Calculated properties

Task: estimate the r2SCAN result for an In atom (neighbours O at 2.06, 2.12, 2.14 and 2.16 Å; nearest metal Zn at 2.89 Å; 1.74 Å from the defect) with the most spin in its sphere at an O vacancy (charge +1; the missing O was bonded to 1 In, 1 Ga and 1 Zn; nearest metals In at 1.7 Å, Zn at 1.9 Å, Ga at 2.7 Å, Zn at 2.9 Å and Zn at 3.6 Å) in low-density amorphous InGaZnO4 (4.75 g/cm³) (remark: not checked against measurements; a learned potential made the glass; this method's Ga and In couplings were 30 to 70% too small in two measured radicals; the isotropic part lacks core polarization; this form is never the stable one in HSE06).
Answer: isotropic hyperfine constant A_iso of ¹¹⁵In 2117 MHz, weakest principal hyperfine coupling to the indium-115 nucleus 2038 MHz, intermediate-magnitude principal value of the ¹¹⁵In hyperfine tensor 2046 MHz and ¹¹⁵In HFCC (largest-magnitude principal component) 2269 MHz

Task: estimate the HSE06 on r²SCAN geometries result for an In atom (neighbours O at 2.05, 2.13, 2.17, 2.17 and 2.33 Å; nearest metal Ga at 2.99 Å; 4.63 Å from the defect) at an O vacancy holding one H (charge 0; as H on metal; the missing O was bonded to 3 In and 1 Ga; nearest metals Ga at 1.8 Å, In at 2.4 Å, In at 2.5 Å, In at 2.6 Å and Ga at 3.4 Å) in amorphous indium gallium zinc oxide with an atomic ratio of In:Ga:Zn = 2:1:2 (remark: not checked against measurements; a learned potential made the glass; it may ionize in a larger cell; this method's Ga and In couplings were 30 to 70% too small in two measured radicals; the isotropic part lacks core polarization; this form is never the stable one in HSE06).
Answer: isotropic hyperfine constant A_iso of ¹¹⁵In 165 MHz, weakest principal hyperfine coupling to the indium-115 nucleus 164 MHz, intermediate-magnitude principal value of the ¹¹⁵In hyperfine tensor 165 MHz and ¹¹⁵In HFCC (largest-magnitude principal component) 167 MHz

Q: What does LAK on r²SCAN geometries give for an In atom (neighbours O at 2.13, 2.19, 2.28, 2.43 and 2.61 Å; nearest metal Ga at 2.98 Å; 2.55 Å from the defect) with the most spin in its sphere at an O vacancy holding one H (charge 0; as H on metal; the missing O was bonded to 3 In and 1 Ga; nearest metals Ga at 2.2 Å, In at 2.4 Å, In at 2.5 Å, In at 2.6 Å and Zn at 3.1 Å) in amorphous indium gallium zinc oxide with an atomic ratio of In:Ga:Zn = 1:2:1 (remark: not checked against measurements; a learned potential made the glass; it may ionize in a larger cell; the isotropic part lacks core polarization; this form is never the stable one in HSE06)?
A: The isotropic hyperfine constant A_iso of ¹¹⁵In is 7480 MHz, the weakest principal hyperfine coupling to the indium-115 nucleus is 7414 MHz, the intermediate-magnitude principal value of the ¹¹⁵In hyperfine tensor is 7429 MHz and the ¹¹⁵In HFCC (largest-magnitude principal component) is 7597 MHz.